Calculated properties

SrMg<sub>2</sub>CO [P3m1], -0.8% equibiaxial strain in (10-10)
functional: SevenNet-0 (machine-learned potential)
strain-induced change in total energy: 0.632 meV atom⁻¹
mean in-plane stress σ<sub>∥</sub> (positive = tensile): -0.808 GPa

MoTiN<sub>2</sub> [R-3m]
functional: DFT (PBEsol)
density of states within about 0.2 eV of the Fermi energy: 0.535 states/eV per atom
average v<sub>F</sub>: 5.504 10⁵ m/s